r2SCAN+rVV10 run on PbGeO3 (#148) finished: calculated E_g^dir = 3.58 eV